At the HSEsol level, hcp Ba (P63/mmc) (started as Cmcm) (remark: doubtful: it includes the strain energy of another functional's geometry) shows a ΔE vs. BCC of 9.03 meV per atom.